Task: estimate the r²SCAN+rVV10 with HSE06 band edges result for the Cl_Se defect in BiSe2 (space group C2/m) (site 4i at 0.31 0 0.38, in the growth that favours it most).
Answer: defect formation energy with EF halfway between the VBM and CBM 0.15 eV

Task: estimate the r²SCAN+rVV10 result for a random substitutional alloy of CdTe1−xSx (x = 0.371) (space group F-43m).
Answer: mean nearest-neighbour Cd–Te distance 2.81 Å and mean nearest-neighbour Cd–S distance 2.56 Å

Q: What does r²SCAN with HSE06 band edges give for Na vacancy in RbNa2BO3 (space group Pmmn) (in the growth that favours it most) (remark: further charges may be stable)?
A: The defect formation energy at the valence band maximum (q = 0) is 0.83 eV and the defect formation energy at the valence band maximum (q = -1) is 2.23 eV.

Q: What does r²SCAN+rVV10 with HSE06 band edges give for the As_W defect in 2H-WSe2 (space group P6_3/mmc) (in the growth that favours it most) (remark: further charges may be stable)?
A: The defect formation energy at the valence band maximum (q = +1) is 2.93 eV, the defect formation energy at the valence band maximum (q = 0) is 2.87 eV and the defect formation energy at the valence band maximum (q = -1) is 3.40 eV.